{"compound": "AlLaS3", "space_group": "#167", "system": "+3% uniaxial strain along [1-100]", "method": "HSE", "volume [Å³ per atom]": 20.5}